DFT results

Compound & Space group & Theory & Result \\
\hline
RbSrAs & P4/nmm & PET-OMat-S (machine-learned potential) & elastic constant C44 3.49 GPa; Poisson's ratio (Hill average) 0.309; longitudinal speed of sound in a polycrystal 2.820 km/s; transverse speed of sound in a polycrystal 1.482 km/s; elastic Debye temperature 143.6 K \\
NbCuZn & P$\bar{6}$m2 & r2SCAN & lowest optical phonon at the zone centre (negative if imaginary) 86.53 cm⁻¹; resistivity from phonons at 300 K (in the basal plane) 80.93 μΩ cm; resistivity from phonons at 300 K (along c) 21.25 μΩ cm; electron-phonon coupling constant λ 0.715; electrons' mean free path at 300 K 2.805 nm \\